r²SCAN ΔSCF on r²SCAN+rVV10 geometries run on α-cristobalite SiO2(101) surface with 4.9 single silanol groups per nm², C atom (in C9H17HfN2O3; bonded to 3 H and N; one of 3 alike) of the adsorbed product of the step O-Hf(C5H5)(NMe2)2* + O3 → O-Hf(C5H5)(NMe2)(NMeCH2-OOOH)* (earlier: HfCp(NMe2)3 binds at O-H and loses NMe2 as HNMe2), θ = 0.61 nm⁻² (remark: its lab check passed, but had no case like this; the product may have lower forms) finished: C 1s core-level binding energy (CLBE, from the surface's pre-adsorption vacuum level, aligned to one measured peak) = 291.27 eV